compound & symmetry & method & remark & volume [Å³/atom] \\
\hline
Ba2IrCuS4O2 & C2/m & DFT (PBEsol) & - & 19 \\
tetragonal HfZr3Ti2Ni2 & I4mm & DFT (PBEsol) & - & 17 \\
Pt2NiCuAl6 & P3m1 & r2SCAN meta-GGA & - & 15 \\
tetragonal Li2WPd9 & P4/mmm & HSE06 hybrid DFT & - & 15 \\
tetragonal ScZr4N5 & I4/m & PET-MAD-S 1.6 (machine-learned potential) & - & 12 \\
orthorhombic BaPtAl2 & Cmcm & PET-OMAD-S (machine-learned potential) & - & 24 \\
trigonal AlSiS3 & P-31m & DFT (PBEsol) & - & 19 \\
rhombohedral TiTaNb2C3 & R3m & r2SCAN meta-GGA & - & 12 \\
monoclinic Ag2AlGaS4 & C2 & HSE06 hybrid DFT & - & 22 \\
tetragonal Ta7Mo & I4/mmm & EAM (force field) & - & 18 \\
monoclinic BaSnNb2O8 & C2/m & r2SCAN+rVV10 & - & 17 \\
monoclinic Na2HOBr & P2_1/m & r2SCAN meta-GGA & - & 17 \\
tetragonal ordered Hf1.5Zr0.5Rh & P4/mmm & DFT (PBEsol) & - & 18 \\
monoclinic Nb2S & C2/m & PET-OMat-S (machine-learned potential) & - & 18 \\
rhombohedral AgSnBi & R-3m & SevenNet-l3i5 (machine-learned potential) & - & 30 \\
monoclinic Mo2As3 & C2/m & HISS & - & 17 \\
monoclinic CdZn4Se2Te3 & Cm & Stillinger-Weber (force field) & - & 27 \\
monoclinic Sc6As2S & C2/m & DFT (PBEsol) & - & 20 \\
monoclinic AuAg4In & C2/m & r2SCAN meta-GGA & - & 18 \\
Tl2LiMnH6 & P-3m1 & rev-vdW-DF2 & - & 13 \\
tetragonal V3Si2 & P4/mbm & PET-MAD-S 1.6 (machine-learned potential) & - & 13 \\
Pd2CuSn4 & R-3m & PET-OMAD-S (machine-learned potential) & - & 20 \\
orthorhombic Mg2ZnNiO4 & Cmmm & r2SCANh & not the ground state & 9 \\
tetragonal Y2SnS & I4_1/amd & r2SCAN meta-GGA & - & 26 \\